| Crystal | Symmetry | Method | Result |
|---|---|---|---|
| Sr3(BO3)P | P63/mmc | r2SCAN | mean onsite force constant of the strontium atoms 98 N/m; mean onsite force constant of the boron atoms 618 N/m; mean onsite force constant of the phosphorus atoms 65 N/m; mean onsite force constant of the oxygen atoms 296 N/m |
| rhodonite (MnSiO3) | P-1 | r2SCAN+U | mean onsite force constant of the manganese atoms 137 N/m; mean onsite force constant of the silicon atoms 742 N/m; mean onsite force constant of the oxygen atoms 318 N/m |
| Zn4B6O13 | I-43m | r2SCAN | mean onsite force constant of the zinc atoms 189 N/m; mean onsite force constant of the boron atoms 506 N/m; mean onsite force constant of the oxygen atoms 397 N/m |
| La2WN4 | Fddd | r2SCAN | mean onsite force constant of the lanthanum atoms 157 N/m; mean onsite force constant of the tungsten atoms 792 N/m; mean onsite force constant of the nitrogen atoms 230 N/m |
| monoclinic CrSbSe4 | C2/m | r2SCAN+rVV10 | mean onsite force constant of the chromium atoms 162 N/m; mean onsite force constant of the antimony atoms 162 N/m; mean onsite force constant of the selenium atoms 108 N/m |
| orthorhombic ScNbO4 (scandium orthoniobate) | Pnc2 | r2SCAN | mean onsite force constant of the scandium atoms 226 N/m; mean onsite force constant of the niobium atoms 509 N/m; mean onsite force constant of the oxygen atoms 215 N/m |
| tetragonal Sr10MgRu4O20 | I4/m | r2SCAN | mean onsite force constant of the strontium atoms 108 N/m; mean onsite force constant of the magnesium atoms 198 N/m; mean onsite force constant of the ruthenium atoms 562 N/m; mean onsite force constant of the oxygen atoms 170 N/m |
| cubic Ba2AuBi | Fm-3m | r2SCAN+rVV10 | mean onsite force constant of the barium atoms 47 N/m; mean onsite force constant of the gold atoms 12 N/m; mean onsite force constant of the bismuth atoms 63 N/m |
| Mo2Se3S | P-6m2 | r2SCAN+rVV10 | mean onsite force constant of the molybdenum atoms 364 N/m; mean onsite force constant of the selenium atoms 195 N/m; mean onsite force constant of the sulfur atoms 191 N/m |
| Ba4SeS3 | Cmmm | r2SCAN+rVV10 | mean onsite force constant of the barium atoms 72 N/m; mean onsite force constant of the selenium atoms 67 N/m; mean onsite force constant of the sulfur atoms 59 N/m |
| monoclinic Ag2B2Se3S | C2 | r2SCAN | mean onsite force constant of the silver atoms 50 N/m; mean onsite force constant of the boron atoms 180 N/m; mean onsite force constant of the selenium atoms 171 N/m; mean onsite force constant of the sulfur atoms 200 N/m |
| triclinic CH2N4 | P1 | r2SCAN+rVV10 | mean onsite force constant of the carbon atoms 896 N/m; mean onsite force constant of the hydrogen atoms 218 N/m; mean onsite force constant of the nitrogen atoms 660 N/m |
| Pt3CrO8 | P63mc | r2SCAN | mean onsite force constant of the platinum atoms 684 N/m; mean onsite force constant of the chromium atoms 295 N/m; mean onsite force constant of the oxygen atoms 254 N/m |
| Cs3MnI5 | I4/mcm | r2SCAN+U+rVV10 | mean onsite force constant of the cesium atoms 22 N/m; mean onsite force constant of the manganese atoms 97 N/m; mean onsite force constant of the iodine atoms 39 N/m |
| rhombohedral Nd(HCO2)3 (neodymium triformate) | R3m | r2SCAN | mean onsite force constant of the neodymium atoms 209 N/m; mean onsite force constant of the hydrogen atoms 224 N/m; mean onsite force constant of the carbon atoms 933 N/m; mean onsite force constant of the oxygen atoms 422 N/m |
| tetragonal ZnPt(CN)4 (zinc platinocyanide) | P42/mcm | r2SCAN | mean onsite force constant of the zinc atoms 186 N/m; mean onsite force constant of the platinum atoms 447 N/m; mean onsite force constant of the carbon atoms 769 N/m; mean onsite force constant of the nitrogen atoms 706 N/m |